Task: estimate the DD-RSH-CAM result for Al on Zn's site in MgZn2S3 [Imm2] (remark: further charges may be stable).
Answer: trap level Et − Ev (1+/1−) 4.36 eV and trap depth Ec − Et (1+/1−) 0.16 eV

Task: estimate the r2SCAN+rVV10 result for a (112̄0)-oriented HgCdTeSe surface [No. 160] (top layer HgCdTeSe, then HgCdTeSe).
Answer: azimuthally averaged tensile surface stress 0.4 N/m

Task: estimate the r2SCAN with HSE06 band edges result for W on Si's site in diamond cubic Si [Fd-3m] (remark: further charges may be stable).
Answer: number of unpaired electrons in the 0 charge state 2

Task: estimate the r2SCAN result for the (010) surface of Sr2ZnF6 [Cmce] (ending in F over Sr, from the bulk band edges).
Answer: ionisation energy 6.97 eV

Task: estimate the r2SCAN with HSE06 band edges result for the point defect V_Be in Be₂GeSiP₄ [No. 82] (2c site at fractional coordinates (0, 0.5, 0.25), growth optimized for forming this defect) (remark: further charges may be stable).
Answer: ΔEf(q = +2) with the Fermi energy at the VBM 1.76 eV, ΔEf(q = +1) with the Fermi energy at the VBM 2.35 eV and ΔEf(q = -2) with the Fermi energy at the VBM 4.06 eV

Q: What does r2SCAN+rVV10 give for a (001)-oriented Ag₂RuO₂F₄ surface [No. 12] (top layer O, then Ag, from the bulk band edges)?
A: The E_vac − E_CBM is 5.51 eV.

Q: What does r2SCAN+rVV10 give for CeP₂O₆F₂ [No. 164]?
A: The volume is 13.7 A^3/atom.

Task: estimate the r2SCAN+rVV10 with HSE06 band edges result for the point defect Hᵢ in Tl₃Cu₃Ta₂S₈ [No. 5] (under the most favorable growth conditions for the defect).
Answer: ΔEf(q = +1) with the Fermi energy at the VBM 0.34 eV and ΔEf(q = -1) with the Fermi energy at the VBM 3.38 eV

Q: What does r2SCAN+rVV10 with HSE06 band edges give for the point defect Sn_Sb in Ca₂AuSb [No. 225]?
A: The trap level Et − Ev (0/1−) is 0.00 eV and the trap depth Ec − Et (0/1−) is 0.36 eV.

Task: estimate the r2SCAN with HSE06 band edges result for F on O's site in orthorhombic Ag2SO4 [Fddd] (in the growth that favours it most).
Answer: ΔEf(q = +1) with the Fermi energy at the VBM -0.23 eV and ΔEf(q = -1) with the Fermi energy at the VBM 3.25 eV

Task: estimate the r2SCAN+rVV10 with HSE06 band edges result for the point defect Co_Nb in Au₃NbTe₄ [No. 215] (under the most favorable growth conditions for the defect).
Answer: ΔHf (EF = E_VBM + Eg/2) 1.60 eV

Q: What does r2SCAN give for a (010)-oriented Ca₃Zn₈ surface [No. 71] (top layer Ca₃Zn₈, then Ca₃Zn₈)?
A: The change in distance of the outermost Ca atoms from the slab midplane on relaxation is -0.09 Å.

Task: estimate the r2SCAN+rVV10 result for a (101̄1)-oriented ordered Mg₀.₂Hg₀.₈S surface [No. 156] (top layer S, then Hg, S, Hg, Hg, S, S and Mg and, on the other side, top layer S, then Hg, S, Hg, Hg, S, S, Hg and Mg).
Answer: average surface energy of the two slab faces 0.48 J/m2 and mean tensile surface stress averaged over in-plane directions 0.0 N/m

Task: estimate the r2SCAN result for the (131) surface of Sc2S3 [C2/m] (ending in Sc2S3 over Sc2S3).
Answer: change in distance of the outermost Sc atoms from the slab midplane on relaxation -0.15 Å

Task: estimate the r2SCAN+rVV10 with HSE06 band edges result for Al on Mg's site in MgHgCd2Se4 [I-42m] (in the growth that favours it most).
Answer: ΔHf (EF = E_VBM + Eg/2) -0.35 eV

Task: estimate the r2SCAN+rVV10 with HSE06 band edges result for the point defect V_Sb in Ba₂ZnSb₂ [No. 72] (under the most favorable growth conditions for the defect) (remark: further charges may be stable).
Answer: ΔEf(q = +1) with the Fermi energy at the VBM 1.10 eV and ΔEf(q = 0) with the Fermi energy at the VBM 1.87 eV

Q: What does r2SCAN give for the (001) surface of Ba2WO5 [Pnma] (ending in Ba over O)?
A: The change in distance of the outermost Ba atoms from the slab midplane on relaxation is -0.19 Å.

Task: estimate the r2SCAN+rVV10 with HSE06 band edges result for the point defect V_S in SiS₂ [No. 14] (Wyckoff position 4e at (0.25, 0.14, 0.49)).
Answer: emission FWHM at room temperature for hole capture in charge state -1 0.51 eV

Q: What does HSE06 give for Co on Li's site in Li2SrGeS4 [I-42m]?
A: The trap level Et − Ev (1+/0) is 2.02 eV and the trap depth Ec − Et (1+/0) is 1.23 eV.

Q: What does r2SCAN give for a (110)-oriented ordered GaSb₀.₁₂₅As₀.₈₇₅ surface [No. 216] (top layer Ga₄As₄, then Ga₄SbAs₃, from the bulk band edges)?
A: The ionisation energy is 4.96 eV.

Task: estimate the r2SCAN+rVV10 with HSE06 band edges result for Te on Zn's site in HgZn2Te3 [Cc] (site 4a at 0.0 0.42 0.0, in the growth that favours it most).
Answer: ΔHf (EF = E_VBM + Eg/2) 1.86 eV

Task: estimate the r2SCAN result for a (011̄1)-oriented Ba₃Y₂WO₉ surface [No. 164] (top layer Y₂WO₆, then O, from the bulk band edges).
Answer: ionisation energy 4.92 eV

Q: What does HSE06 give for the point defect V_O in Sb₂O₃ [No. 56] (Wyckoff position 4c at (0.25, 0.25, 0.02)) (remark: further charges may be stable)?
A: The trap level Et − Ev (2+/0) is 2.08 eV and the trap depth Ec − Et (2+/0) is 1.11 eV.

Q: What does r2SCAN give for marcasite FeS₂ [No. 58]?
A: The formation enthalpy is -0.52 eV per atom.
Experimentally, FeS2 (Pnnm) has a formation enthalpy of -169.5 kJ/mol (marcasite, 298 K).

Q: What does r2SCAN+rVV10 with HSE06 band edges give for the point defect Sᵢ in ordered GeSe₀.₈₇₅S₀.₁₂₅ [No. 2] (under the most favorable growth conditions for the defect) (remark: further charges may be stable)?
A: The ΔEf(q = 0) with the Fermi energy at the VBM is 1.78 eV and the ΔEf(q = -2) with the Fermi energy at the VBM is 3.57 eV.

Task: estimate the HSE06 result for a (110)-oriented B20 RuGe surface (top layer Ge, then RuGe, from the bulk band edges).
Answer: E_vac − E_CBM 4.40 eV

Q: What does r2SCAN+rVV10 give for a (110)-oriented Sr₅Sn₂P₆ surface [No. 55] (top layer Sr, then P, Sr and SnP₂)?
A: The surface energy γ is 0.91 J/m2.

Q: What does HSE06 give for V_P–O_P in GaP (remark: O_P–v_P(-2) can rearrange into a lower defect; O_P–v_P can rearrange into a lower defect; v_P can rearrange into a lower defect)?
A: The association energy ((O_P-V_P)[2−] from O_P[1−] + V_P[1−], energy released on pairing) is 0.66 eV.

Q: What does r2SCAN+rVV10 give for ordered GeSe₀.₅S₀.₅ [No. 11]?
A: The layer thickness z_max − z_min from atomic coordinates is 2.60 Å, the basal spacing of the crystal is 5.36 Å and the shortest interlayer contact is 3.29 Å.

Q: What does r2SCAN give for Hᵢ–P_Si in zinc-blende Si₀.₅Ge₀.₅ (modeled as an ordered alloy) (remark: P_Si–H_i(+2) can rearrange into a lower defect; P_Si(+1) can rearrange into a lower defect)?
A: The association energy ((P_Si-Hᵢ)[2+] from P_Si[1+] + Hᵢ[1+], energy released on pairing) is -0.33 eV.

Task: estimate the r2SCAN+rVV10 with HSE06 band edges result for the point defect S_Se in Ge₄Se₉ [No. 29] (Wyckoff site 4a, (x, y, z) = (0.18, 0.54, 0.81), atomic chemical potentials minimizing the defect formation energy).
Answer: ΔHf (EF = E_VBM + Eg/2) -0.02 eV

Q: What does r2SCAN with HSE06 band edges give for the point defect C_N in Ca₄TiN₄ [No. 2] (2i site at (0.12, 0.17, 0.57))?
A: The number of unpaired electrons in the +1 charge state is 2, the number of unpaired electrons in the 0 charge state is 1 and the number of unpaired electrons in the -1 charge state is 0.00.